DFT results

* InGa5P6 in Pmm2, orthorhombic: GFN1-xTB (tight binding) Debye temperature (elastic) 359.9 K
* Ba4Hf3TiO12 in Amm2, orthorhombic: PBEsol Debye temperature (elastic) 487.2 K
* Sr3BeN2O in P4/mmm: HSE06 Debye temperature (elastic) 366.4 K
* CaCdNH in P63mc, hexagonal: PBEsol+D3(BJ)-ATM Debye temperature (elastic) 408.7 K
* PbSiGe2 in Pmm2, orthorhombic: GAM Debye temperature (elastic) 257.3 K
* IrSnTe in P21/c: PBEsol Debye temperature (elastic) 298.7 K
* Y3FeSb in Pm-3m, cubic: PBEsol Debye temperature (elastic) 241.8 K
* K2PBr5 in I4mm, tetragonal: PBEsol Debye temperature (elastic) 153.3 K
* In4GaN5 in Imm2, orthorhombic: PBEsol Debye temperature (elastic) 403.9 K
* TiRh5 in Cmmm: HISS Debye temperature (elastic) 507.4 K
* Cs4BeSb2 in R-3m: PBEsol Debye temperature (elastic) 103.2 K
* MgCdZnTe3 in R3m: PBEsol Debye temperature (elastic) 179.0 K